Computed values

Calculations on NaLiTiCoO4 [Cm] with PET-OMat-S (machine-learned potential) (remark: doubtful: the cell and its end members may not have kept one structure) yield an energy of mixing ΔE_mix (reference states: NaLiCo2O4 and NaLiTi2O4, both in space group C2/m) of -187.0 meV per atom.